formula, space group, theory, remark, formation energy from the elements [eV atom⁻¹], experiment
Mg2Co3Fe3C2, P4mm, DFT-PBEsol, -, -0.07, -
TiZrSr2O6, Fm-3m, DFT-PBEsol, -, -3.32, -
cubic TiPbO3, -, DFT-PBEsol, -, -2.39, "TiPbO3 (macedonite, P4mm): formation enthalpy -1198.7 kJ/mol (298.15 K)"
Ti2SrSnO6, P4mm, DFT (LDA), doubtful: it includes the strain energy of another functional's geometry, -3.06, -